We ran DFT (r2SCAN) on the Fe-Co compound Fe3Co (P2/m) and found that its minimum Fe–Co interatomic distance is 2.45 Å and its distance between nearest iron atoms is 2.45 Å.

We ran r2SCAN+rVV10 on lanthanum gold antimonide (LaAuSb) (Cm) and found that its minimum Au–Sb interatomic distance is 2.66 Å and its minimum La–Au interatomic distance is 3.05 Å.

We ran DFT (r2SCAN) on BaSr3Mg8 (P3m1) and found that its distance between nearest magnesium atoms is 3.19 Å, its minimum Sr–Mg interatomic distance is 3.72 Å and its minimum Ba–Mg interatomic distance is 3.78 Å.

When the Ti-Rh-Au compound Ti3Rh2Au (P4/mmm) is calculated with DFT (r2SCAN), the minimum Ti–Rh interatomic distance is 2.63 Å and the minimum Ti–Au interatomic distance is 2.87 Å.

When Heusler Pd2MnAl is calculated with DFT (r2SCAN), the minimum Pd–Al interatomic distance is 2.66 Å and the minimum Pd–Mn interatomic distance is 2.66 Å.

We ran DFT (r2SCAN) on Fe4PdPt5 (P4/mmm) and found that its minimum Fe–Pt interatomic distance is 2.64 Å and its distance between nearest palladium atoms is 2.74 Å.

When strontium lead manganese oxide (Sr2PbMnO6) (P2_1/c) is calculated with r2SCAN+U, the minimum Mn–O interatomic distance is 1.92 Å, the minimum Pb–O interatomic distance is 2.15 Å and the minimum Sr–O interatomic distance is 2.50 Å.

When iron tantalum sulfide (Fe2TaS3) (P2_1/m) is calculated with r2SCAN+rVV10, the minimum Fe–S interatomic distance is 2.32 Å and the minimum Ta–S interatomic distance is 2.39 Å.

We ran r2SCAN+rVV10 on calcium tin antimonide (CaSn2Sb2) (R-3m) and found that its minimum Sn–Sb interatomic distance is 2.95 Å and its minimum Ca–Sb interatomic distance is 3.21 Å.

When Sm2As4O9 (P-1) is calculated with DFT (r2SCAN), the minimum As–O interatomic distance is 1.72 Å and the minimum Sm–O interatomic distance is 2.34 Å.

When potassium cobalt selenide (K6CoSe4) (P6_3mc) is calculated with r2SCAN+rVV10, the minimum Co–Se interatomic distance is 2.48 Å and the minimum K–Se interatomic distance is 3.22 Å.

When AgPdTe4 (P2/m) is calculated with r2SCAN+rVV10, the minimum Pd–Te interatomic distance is 2.64 Å and the minimum Ag–Te interatomic distance is 2.79 Å.

We ran DFT (r2SCAN) on NpO2(IO3) (Pna2_1) and found that its minimum I–O interatomic distance is 1.80 Å and its minimum Np–O interatomic distance is 1.83 Å.

We ran r2SCAN+rVV10 on In4Te3Se (Pmn21) and found that its minimum In–Se interatomic distance is 2.59 Å and its minimum In–Te interatomic distance is 2.78 Å.

When Ce4SbTe3 (I4/mmm) is calculated with r2SCAN+rVV10, the minimum Ce–Sb interatomic distance is 3.18 Å and the minimum Ce–Te interatomic distance is 3.21 Å.

We ran DFT (r2SCAN) on the Sr-Zn-In compound SrZn2In (Pmma) and found that its distance between nearest zinc atoms is 2.63 Å, its minimum Zn–In interatomic distance is 2.84 Å and its minimum Sr–Zn interatomic distance is 3.19 Å.